{"compound": "HfWTi2O8", "space_group": "Pmmm, No. 47", "method": "PBEsol", "cell volume per atom [Å³ per atom]": 11.2}